Calculated properties

Cl on O's site in amorphous In-Ga-Zn oxide (In:Ga:Zn = 2:3:1), at an O site originally bonded to Ga at 1.85 Å, Ga at 2.02 Å, In at 2.09 Å; HSE06 (relaxed in HSE06) (remark: a learned potential made the glass; not checked against measurements; one site in one model); Fermi level, counted upwards from the conduction band minimum, at which the ion takes two electrons and parts into a neutral O vacancy and a distant ion (charge +1) 0.44 eV
(0001)-oriented β-Si3N4 with 6.0 NH2 and 6.0 NH surface species per nm², band of the bend of NH bonded to Hf and Si (one mode per cell) at the reacting site before the step N-Hf(NH2)(NEtMe)2* + NH3 → N-Hf(NH2)2(NEtMe)* + HNEtMe (earlier: Hf(NEtMe)4 binds at N-H and loses NEtMe as HNEtMe, then NH3 replaces the grafted group's NEtMe with NH2, releasing HNEtMe), A_cell = 1.5 nm²; r²SCAN+rVV10; participation of the named motion in the band 65 %
monoclinic (P21/c) ZrO2 with Se on 3.12% of the anion sites, stress-free, Zr32O62Se2 cell; DFT-PBEsol (remark: not checked against measurements); shortest axis of the pseudocubic unit cell 5.152 Å; middle pseudocubic lattice parameter 5.252 Å; longest pseudocubic lattice parameter 5.284 Å
one CO molecule on free-standing graphene with a six-atom hole (one ring), dissociated and chemisorbed; r²SCAN+rVV10 (remark: one such state, which may not be the lowest); out-of-plane distance of the mass center from the middle plane of the sheet 0.00 Å; lateral distance of the center of mass from the defect center 0.85 Å; Bader charge of the molecule's atoms together -0.99 e; nearest guest–sheet C–C distance 1.46 Å; minimum molecule–sheet distance d(O_mol–C_sheet) 1.45 Å; O-C distance between the molecule's formerly bonded atoms 2.977 Å
ZnGaInO4 (P2/m, No. 10), nitrogen-hydrogen pair (N_{O}–H_{i}), ordered cation arrangement, at the O site with 2 Ga and 2 Zn nearest neighbours, mean distance 2.03 Å, net magnetization 1 μB in charge state +1 and 0 μB in charge state 0, metastable structure in charge state 0; DFT-HSE06 (remark: one charge is never the lowest (negative U); the pair isn't bound at some charges; such energies were too low in their lab check); vertical optical emission energy, conduction band to defect, charge +1 before capture 0.30 eV; vertical photoionization energy for electron emission from charge state 0 2.69 eV; vertical transition energy for radiative hole capture, initial charge state 0 0.33 eV; vertical photoionisation energy for hole release from charge state +1 2.72 eV
silicon (111) surface terminated with one OH group per outermost atom, band of the umbrella of CH3 bonded to Si (3 modes per cell) at the reacting site after the step O-H* + SiMe3(NMe2) → O-SiMe3* + HNMe2, A_cell = 1.2 nm²; rev-vdW-DF2 (remark: an idealized termination; the product may have lower forms); intensity-weighted ⟨ν̃_harm⟩ 1234 1/cm
O interstitial near the amorphous SiO2/amorphous InGaZnO4 interface, located 4.7 Å from interface 1 within a-InGaZnO4, at q = +2 bonded to 1 Ga + 1 In + 1 O, at q = -2 bonded to 2 Ga + 2 In; DFT-HSE06 (remark: one site in one model; its depth differs with its charge); net magnetic moment (spin only) in charge state +1 1 μ_B; shortest bond distance from the O atom, to a neighboring O, charge state +1 1.298 Å; IAO partial charge on O (charge state +1) -0.19 e; Hirshfeld spin on the main spin-bearing atom, O, q = +1 0.49 μ_B
substrate-free film of 5 cation planes cleaved parallel to (111) from a rhombohedral HfO2 crystal (R3), 5.1 × 5.1 × 5.1 Å indexing cell, 1 HF adsorbed per 44 Å² cell on both top and bottom faces, faces labelled by as-cut polarization; r²SCAN+rVV10 (remark: not checked against measurements; the film left that phase as it relaxed, and what it became depends on the search); bulk-referenced out-of-plane strain between cation planes 1 and 2 (labeled from the face with positive bound polarization charge) -2.2 %; bulk-referenced out-of-plane strain between cation planes 2 and 3 (labeled from the face with positive bound polarization charge) -1.6 %; bulk-referenced out-of-plane strain between cation planes 3 and 4 (labeled from the face with positive bound polarization charge) -1.6 %; bulk-referenced out-of-plane strain between cation planes 4 and 5 (labeled from the face with positive bound polarization charge) -2.2 %
a-In-Ga-O (cation ratio In:Ga = 3:1), O atom (bonded to 2 In and 1 Ga; 3.43 Å from the defect) at an O vacancy (charge 0; the missing O was bonded to 3 In; nearest metals In at 1.6 Å, In at 1.8 Å, In at 2.3 Å, Ga at 3.6 Å and In at 3.8 Å); DFT-r2SCAN (remark: such values missed their lab check; a learned potential made the glass; the sign means little, as η is near 1); ¹⁷O QCC (C_Q) -3.88 MHz; asymmetry parameter η of the electric field gradient tensor 0.94
trigonal YOF, zirconium substitutional on yttrium (Zr_{Y}), dopant-favourable growth limit, (Δμ_Zr, Δμ_Y) = (-0.39, -1.76) eV with respect to the elements; r²SCAN with HSE06 band edges (remark: the defect may not keep this charge in a larger cell; an unsure finite-size correction; not checked against measurements); E_f(q = -5, E_F = E_VBM) 33.59 eV
chromium at the coincidence-lattice interface of molybdenum (110) with the (0001) face of β-phase Si3N4, interfacial solute density of one atom per 1.05 nm², 15:2 surface cells in coincidence at 19.5°, Si3N4 side strained by 3.6% and 1.5%; DFT-r2SCAN (remark: not checked against measurements; an idealized interface, with no sites tried inside the Si3N4; the fracture surfaces are metastable; the parted face has a broken bond, near which the guest sits; includes a transfer of charge that parted faces wouldn't have); E_seg,FS (solute, bulk Mo substitutional site to Si3N4 fracture surface, negative if bound) -2.60 eV
adsorbate-free TiN(100), one impact of a neutral 15 eV Ar atom, normal-incidence trajectory aimed 0.1 Å off the highest atom (N), 0.10 Å from N at the top and 0.10 Å from Ti at depth 2.2 Å below the top, slab at 0 K, at the moment the force on the projectile is greatest; r²SCAN+rVV10 on r²SCAN geometries (remark: not checked against measurements; one trajectory, not a mean); potential energy with respect to the substrate at rest and the projectile at infinite separation 9.86 eV
fluorinated bixbyite Y2O3(111), F areal density 3.1 × 10¹⁴ cm⁻², reaction Y(NMe2)* + 2 F* → Y vacancy + YF2(NMe2)(g) at a top Y atom (originally bonded to 3 O and 3 F), A = 1.94 nm² per surface cell; rev-vdW-DF2//r²SCAN+rVV10 (remark: not checked against measurements); energy cost of releasing the etch product from the surface into the gas phase 7.19 eV
the reaction Mo(PhEt)2* → Mo(PhEt)* + PhEt* on Mo(110) precovered with 9.1 NH per nm², 1.75 nm² cell, PhEt: ethylbenzene; r²SCAN+rVV10//rev-vdW-DF2 (remark: the same calculation in rev-vdW-DF2 missed its lab check on clean surfaces' barriers; the program warned about an electronic state; the layer has a lower arrangement that the search missed; the path may rise further; only an estimate, as no saddle converged); activation energy from the adsorbed reactant 1.56 eV
Cl interstitial near the amorphous Al2O3/amorphous InGaZnO4 interface, in amorphous InGaZnO4, 0.9 Å from interface 1, coordinated by 1 Ga and 1 Zn in charge state +1 and by 1 Ga and 1 Zn in charge state -1; DFT-r2SCAN (remark: one site in one model; a metastable level in HSE06; the glass itself may hold the carrier; includes a wider rearrangement of the stack; involves a charge at which the stack's own anions bond to each other; the defect moves or rebonds away from this site; the same calculation in HSE06 missed its lab check); trap energy E_T − E_V for the +1/0 transition, with respect to the a-InGaZnO4 valence band 0.54 eV
wurtzite GaN, arsenic-phosphorus pair (As_{N}–P_{N}), charge +1, spin 1/2, about C1 symmetry, nucleus: P with 4 Ga at 2.23 to 2.28 Å, part of the defect, 3.0 Å from the atom with the most spin; PBEsol on HSE06 geometries (remark: the isotropic part lacks core polarization; in a test radical the isotropic part was over 25% off the all-electron value); A_iso(³¹P) 152 MHz; axial hyperfine parameter b of phosphorus-31 (with A∥ = a + 2b) 93.3 MHz
IrCl(CO)3* + H* → Ir(CO)3* + HCl* on Al/Ir-terminated IrAl(110) with 7.8 H·nm⁻² preadsorbed, lateral cell area: 1.02 nm²; optB88-vdW//rev-vdW-DF2 (remark: the same calculation in rev-vdW-DF2 missed its lab check on clean surfaces' barriers; the layer rearranges into a higher form than its reference, and a lower one may exist; the clean surface's value is doubtful); transition-state energy relative to that on the clean surface, both referenced to the gas phase 0.42 eV
reaction Al(Me-amd)(CH3)* → Al(CH3)* + Me-amd* on Al/Cu-terminated η2-CuAl(001) (axes b < c < a), Me-amd: N,N'-dimethylacetamidinate; rev-vdW-DF2 (remark: the saddle has no imaginary mode on a rigid slab); Al-N bond length in the transition state (breaking bond) 3.34 Å; ΔE_ZPE‡ for the forward reaction 0.01 eV
TiSi2 (Fddd, No. 70), self-supporting film (orientation (010), thickness 0.62 nm), a < b < c, 9 atomic layers thick, both surfaces Si-terminated and cut 0.72 Å above the next Ti layer, ordered N adlayer of 4.9 atoms/nm² on the top surface; DFT-r2SCAN (remark: partly reconstructed from the ideal cut); electronic density of states D(E_F) per atom of the conducting material 0.486 states/(eV atom)
amorphous SiO2 surface model (OH coverage = 4.1 nm⁻²), band of the bend of OH bonded to Si (mixed with the Si-O stretch of OH bonded to Si; motion of the slab's own bonds; the lower in wavenumber of 2 such; 5 modes per cell) at the reacting site before the step O-H* + HfCl4 → O-HfCl3* + HCl, A_cell = 1.5 nm²; rev-vdW-DF2 (remark: not checked against measurements; one small patch, and a learned potential made the glass); absolute IR intensity A per cell (E-field perpendicular to the surface) 160 km/mol
fluorinated bixbyite In2O3(111), F areal density 3.4 × 10¹⁴ cm⁻², ligand transfer F* + Hacac → acac* + HF, which hands acac to a top In atom (originally bonded to 3 O and 3 F), A = 1.78 nm² per surface cell; r²SCAN+rVV10 (remark: not checked against measurements); energy of the most stable bound configuration located relative to reactants at infinite separation -1.49 eV
rock-salt SrO with 2 Ba for Sr in 16 formula units, one quasi-random cell, stress-free; DFT (LDA) (remark: not checked against measurements); mixing enthalpy at 0 K relative to 0.875 rock-salt SrO + 0.125 rock-salt BaO 25.3 meV per formula unit
O-site F in amorphous In-Zn mixed oxide ([In]:[Zn] = 1:5), site average; DFT-HSE06 (remark: a learned potential made the glass; not checked against measurements; a lower hop is often missed; one hop doesn't show how mobile it is; the sites that gave a value needn't be typical); lowest barrier to a single site-to-site hop of F, q = +1 1.61 eV
homogeneous gas reaction Ti(CH3)Cl3 + OH → Ti(CH2)Cl3 + H2O (abstraction route); transition-state theory with Eckart tunneling on ωB97M-V//ωB97X-D3(BJ) (remark: not checked against measurements); log10 of the per-collision reaction probability at 100 °C in the high-pressure limit -3.9; log10 of the per-collision reaction probability at 200 °C in the high-pressure limit -3.8; log10 of the per-collision reaction probability at 300 °C in the high-pressure limit -3.6; log10 of the per-collision reaction probability at 400 °C in the high-pressure limit -3.5